Calculated properties

Crystal	Case	Functional	Remark	Result
S_ad on free-standing monolayer PdS2 (pentagonal)	-	rev-vdW-DF2	-	stable defect charge q (EF = midgap) 0.00 e
amorphous InGaZnO4 of low density (5.53 g/cm³)	Ga atom (bonded to 4 O at 1.81 to 1.91 Å), defect-free, quenched sample 5	HSE06 on r2SCAN geometries	such values missed their lab check; a learned potential made the glass	⁷¹Ga quadrupole coupling C_Q (eQV_zz/h) 17.6 MHz
perovskite SrTiO3 with 1 Zr for Ti in 4 formula units	(111) film at 0% biaxial strain, space group P1, pseudocubic axes a ≤ b ≤ c	PBEsol	the same calculation in r2SCAN+rVV10 missed its lab check; for one orientation of the dopants; the cell is polar, so this may be a frozen ferroelectric's response; r2SCAN+rVV10 missed a lab check of how strain shifts anatase's soft mode; omits the quantum motion that keeps real SrTiO3 non-polar	a-axis soft-mode frequency 92 cm-1; soft-mode frequency (E ∥ b) 94 cm-1; frequency of the soft mode polarized along c 54 cm-1; ratio of the soft-mode dielectric strength to the ionic permittivity along a 0.12; soft-mode fraction of the ionic dielectric constant along b 0.17; soft-mode fraction of the ionic dielectric tensor component ε_ion,cc 0.12
8-formula-unit CaTiO3 perovskite supercell with 3 Zr substituted for Ti	1 SQS cell, stress = 0	r2SCAN+rVV10	not checked against measurements	energy measured from the phase-separated perovskites 0.625 CaTiO3 + 0.375 CaZrO3 78.4 meV per formula unit